formula  space group  functional  remark  highest zone-center phonon [cm-1]
BaCa2Bi2  Cmc21  MACE-MPA-0 (machine-learned potential)  without LO-TO splitting  186
CrF2  P21/c  r2SCAN+rVV10  without LO-TO splitting  522
ThAs  Pm-3m  PBEsol  without LO-TO splitting  147
Ba2CaTi3O9  P4/mmm  SevenNet-0 (machine-learned potential)  without LO-TO splitting  784